* monoclinic HfO$_2$, complex of a substitutional fluorine impurity at the oxygen site and a substitutional fluorine impurity at the oxygen site, lowest-energy configuration for each charge state: HSE06 (remark: not checked against measurements) ΔE^f (q = 0, hydrostatic, ΔV/V$_0$ = -1.5%) -54 meV, ΔE^f (q = 0, hydrostatic, ΔV/V$_0$ = +1.5%) 50 meV, ΔE$_{form}$ (-2% biaxial strain, (001) plane, q = 0) -80 meV, ΔE$_{form}$ (+2% biaxial strain, (001) plane, q = 0) 66 meV, ΔE$_f$ (q = 0) at -1% strain under uniaxial stress along [100] -84 meV, ΔE$_f$ (q = 0) at +1% strain under uniaxial stress along [100] 82 meV
* alpha-Ge, complex of an oxygen interstitial and a fluorine interstitial, lowest-energy configuration for each charge state: HSE06 ΔE^f (q = -1, E$_F$ = E$_v$, hydrostatic, ΔV/V$_0$ = -1.5%) 114 meV, ΔE^f (q = -1, E$_F$ = E$_v$, hydrostatic, ΔV/V$_0$ = +1.5%) -111 meV, change in defect formation energy at -2% biaxial strain in the (001) plane, most favorable orientation, charge state -1, Fermi level at the VBM 88 meV, change in defect formation energy at +2% biaxial strain in the (001) plane, most favorable orientation, charge state -1, Fermi level at the VBM -384 meV, strain-induced shift in formation energy for the lowest-energy defect orientation, uniaxial stress along [110], -1% strain, q = -1, E$_F$ = E$_{VBM}$ -64 meV, strain-induced shift in formation energy for the lowest-energy defect orientation, uniaxial stress along [110], +1% strain, q = -1, E$_F$ = E$_{VBM}$ -133 meV
* diamond cubic Si in Fd-3m, complex of a substitutional tellurium atom and a substitutional boron atom, lowest-energy configuration for each charge state: HSE06 ΔE^f (q = 0, hydrostatic, ΔV/V$_0$ = -1.5%) -51 meV, ΔE^f (q = 0, hydrostatic, ΔV/V$_0$ = +1.5%) 45 meV, strain-induced shift in formation energy for the lowest-energy defect orientation, uniaxial stress along [110], -1% strain, q = 0 -35 meV, strain-induced shift in formation energy for the lowest-energy defect orientation, uniaxial stress along [110], +1% strain, q = 0 -5 meV
* beta-Si3N4 in P63/m, Au on Si's site, in its lowest form at each charge: HSE06 (remark: not checked against measurements) ΔE^f (q = -3, E$_F$ = E$_v$, hydrostatic, ΔV/V$_0$ = -1.5%) 309 meV, ΔE^f (q = -3, E$_F$ = E$_v$, hydrostatic, ΔV/V$_0$ = +1.5%) -340 meV, formation energy at -2% (001) biaxial strain relative to the unstrained crystal, charge state -3, Fermi level at the valence band maximum 543 meV, formation energy at +2% (001) biaxial strain relative to the unstrained crystal, charge state -3, Fermi level at the valence band maximum -746 meV, strain-induced shift in formation energy for the lowest-energy defect orientation, uniaxial stress along [100], -1% strain, q = -3, E$_F$ = E$_{VBM}$ -23 meV, strain-induced shift in formation energy for the lowest-energy defect orientation, uniaxial stress along [100], +1% strain, q = -3, E$_F$ = E$_{VBM}$ -174 meV
* corundum (Al$_2$O$_3$), complex of the aluminum vacancy and a substitutional fluorine impurity at the oxygen site, lowest-energy configuration for each charge state: HSE06 (remark: not checked against measurements) ΔE^f (q = -2, E$_F$ = E$_v$, hydrostatic, ΔV/V$_0$ = -1.5%) 103 meV, ΔE^f (q = -2, E$_F$ = E$_v$, hydrostatic, ΔV/V$_0$ = +1.5%) -120 meV, formation energy at -2% (001) biaxial strain relative to the unstrained crystal, charge state -2, Fermi level at the valence band maximum -109 meV, formation energy at +2% (001) biaxial strain relative to the unstrained crystal, charge state -2, Fermi level at the valence band maximum -451 meV, strain-induced shift in formation energy for the lowest-energy defect orientation, uniaxial stress along [100], -1% strain, q = -2, E$_F$ = E$_{VBM}$ -26 meV, strain-induced shift in formation energy for the lowest-energy defect orientation, uniaxial stress along [100], +1% strain, q = -2, E$_F$ = E$_{VBM}$ -83 meV
* cubic Sc2O3 in Ia-3, Al on Sc's site, in its lowest form at each charge: HSE06 (remark: the supercell may bias an open shell's anisotropy; not checked against measurements) ΔE^f (q = +1, E$_F$ = E$_v$, hydrostatic, ΔV/V$_0$ = -1.5%) -105 meV, ΔE^f (q = +1, E$_F$ = E$_v$, hydrostatic, ΔV/V$_0$ = +1.5%) 99 meV, change in defect formation energy at -2% biaxial strain in the (001) plane, most favorable orientation, charge state +1, Fermi level at the VBM -184 meV, change in defect formation energy at +2% biaxial strain in the (001) plane, most favorable orientation, charge state +1, Fermi level at the VBM 172 meV, strain-induced shift in formation energy for the lowest-energy defect orientation, uniaxial stress along [110], -1% strain, q = +1, E$_F$ = E$_{VBM}$ -33 meV, strain-induced shift in formation energy for the lowest-energy defect orientation, uniaxial stress along [110], +1% strain, q = +1, E$_F$ = E$_{VBM}$ 24 meV
* Si2N2O in Cmc21, O on N's site, in its lowest form at each charge: HSE06 (remark: not checked against measurements) ΔE^f (q = +1, E$_F$ = E$_v$, hydrostatic, ΔV/V$_0$ = -1.5%) -67 meV, ΔE^f (q = +1, E$_F$ = E$_v$, hydrostatic, ΔV/V$_0$ = +1.5%) 58 meV, formation energy at -2% (001) biaxial strain relative to the unstrained crystal, charge state +1, Fermi level at the valence band maximum -167 meV, formation energy at +2% (001) biaxial strain relative to the unstrained crystal, charge state +1, Fermi level at the valence band maximum 95 meV, strain-induced shift in formation energy for charge state q = +1 with E$_F$ at the valence band maximum, uniaxial stress along [100], ε = -1% -28 meV, strain-induced shift in formation energy for charge state q = +1 with E$_F$ at the valence band maximum, uniaxial stress along [100], ε = +1% 28 meV
* 4H-CSi in P6$_3$mc, tungsten interstitial, lowest-energy configuration for each charge state: HSE06 (remark: not checked against measurements) ΔE^f (q = +1, E$_F$ = E$_v$, hydrostatic, ΔV/V$_0$ = -1.5%) 333 meV, ΔE^f (q = +1, E$_F$ = E$_v$, hydrostatic, ΔV/V$_0$ = +1.5%) -320 meV, formation energy at -2% (001) biaxial strain relative to the unstrained crystal, charge state +1, Fermi level at the valence band maximum 1106 meV, formation energy at +2% (001) biaxial strain relative to the unstrained crystal, charge state +1, Fermi level at the valence band maximum -890 meV, strain-induced shift in formation energy for the lowest-energy defect orientation, uniaxial stress along [100], -1% strain, q = +1, E$_F$ = E$_{VBM}$ 267 meV, strain-induced shift in formation energy for the lowest-energy defect orientation, uniaxial stress along [100], +1% strain, q = +1, E$_F$ = E$_{VBM}$ -164 meV